Simulation summary

CuYOTe (space group Pmm2); PBEsol (remark: without LO-TO splitting); ω_max(Γ): 449 cm^-1
PdLi₂H₄ (space group I4/mmm), +3% biaxial strain in the (001) plane, other dimensions held; PBE (remark: without LO-TO splitting); ω_max(Γ): 1864 cm^-1